Calculated properties

Task: estimate the r²SCAN+DMFT at 600 K with a fixed double counting result for Ga₃Co₂Ca in Cmcm, #63.
Answer: relative resistivity variation (assumed scattering rate 1/τ → 0.1/τ) 67 %

Q: What does DFT (r2SCAN) give for the (011̄2) surface plane of Ga₂Sr₃O₆ in R3̄m, #166 (remark: perhaps lowered by a distortion)?
A: The γ_surf is 1.01 J/m².

Task: estimate the DFT (r2SCAN) result for the (101̄2) surface plane of Sc₂NaS₃ in P3̄m1, #164.
Answer: γ_surf 0.54 J/m²

Q: What does r²SCAN+rVV10 give for the (112̄0) surface plane of Tl₃AsS₃ in R3m, #160?
A: The γ_surf is 0.39 J/m².

Q: What does DFT (r2SCAN) give for Cd₂MnBa₂As₂O₂ in I4/mmm, #139?
A: The volumetric mass density is 6.46 g/cm^3, the E_compound − E_competing phases is 32 meV atom⁻¹ and the cohesive energy is 3.82 eV/atom.

Task: estimate the DFT (r2SCAN) result for the (110) surface plane of WYN₂ in Pnma, #62.
Answer: γ_surf 2.19 J/m²

Task: estimate the DFT (r2SCAN) result for Pt₈La₂As in Amm2, #38.
Answer: heat of formation -0.95 eV/atom

Q: What does DFT (r2SCAN) give for the (211) surface plane of B2 RhFe?
A: The workfunction is 4.28 eV.